Calculated properties

compound  space group  system  method  cell volume per atom [Å^3/atom]
orthorhombic Mn-Co-Ni compound MnCoNi₂  Pmmm, No. 47  [100] axis strained uniaxially by -1%  SevenNet-l3i5 (machine-learned potential)  11
monoclinic Sn₂GeSi₃N₈  Pm, No. 6  (001) plane strained biaxially by +0.75%  PET-OMat-S (machine-learned potential)  13